First-principles data

crystal, symmetry, case, theory, calculated energy band gap [eV]
B2 CoGa, -, under uniaxial strain of +3.6% in the [001] direction, DFT (PBEsol), 0.00
TiNi4Au, No. 216, at 10 GPa, WC, 0.00